DFT results

rev-vdW-DF2//r2SCAN+rVV10 gives the removal of one surface atom as CF2(g) on diamond(100)-(2×1), with one H on each dimer atom, after replacing 7.9 H per nm² by F (lateral cell area of 1.01 nm²) (remark: not checked against measurements; an upper bound) a ΔE_removal at the most favorable site found, with any ligands drawn from the surface of 8.39 eV.
r2SCAN+rVV10 predicts that a Pca2_1 HfO₂ (001) slab in vacuum (6 cation layers) (polar axis c, 1×2 cell, with 2 × (OH⁻ added on the positive face and H⁺ added on the negative face), doped with 1 N for O and 1 F for O per 52 Å² cell, dopants in the outermost cation layer at the polarization's positive face) (remark: not checked against measurements; includes a lasting rearrangement of the host; sensitive to the arrangement of H) has a ΔE_vac(doped) − ΔE_vac(undoped) with ΔE_vac taken as positive minus negative polar face of -0.57 eV.
ωB97M-V/C-PCM//B3LYP-D4 gives the Si-Si bond-breaking attack of OH⁻(aq) on the Si(SiH₃)(OH)₂-SiH₃ cluster model of silicon (no extra explicit H2O, [etchant] = 1 M, associative mechanism) (remark: this method missed its lab check; with so few waters the separated reactants lie too high, so the etchant seems too reactive) a free energy of the pre-reaction complex with respect to the isolated reactants at 25 °C of -77.6 kJ/mol, a Gibbs free energy change at 25 °C from the separated reactants to transition state 1 (Si-O bond-forming step) of -29.8 kJ/mol, a ΔG of the first intermediate (adduct) vs. separated reactants at 25 °C of -75.2 kJ/mol, a G(TS2) − G(separated reactants) for the Si–Si bond-breaking step at 25 °C of -77.3 kJ/mol, a Gibbs energy of the 2nd intermediate with respect to the infinitely separated reactants at 25 °C (bond ruptured, new group attached to the centre) of -110.5 kJ/mol and a Gibbs free energy of TS3 (H transfer) relative to the separated reactants at 25 °C of -100.5 kJ/mol.
r2SCAN+rVV10//rev-vdW-DF2 predicts that Al(CH3)2 adsorbed on Al-terminated θ-CuAl2(001) precovered with 1.1 iPr-amd per nm² (1.83 nm² cell, iPr-amd: N,N'-diisopropylacetamidinate) (remark: the same calculation in rev-vdW-DF2 missed its lab check on clean surfaces; the clean surface's cell may differ in width) has a ΔΔE_ads vs. clean surface (positive = weaker binding) of 0.07 eV.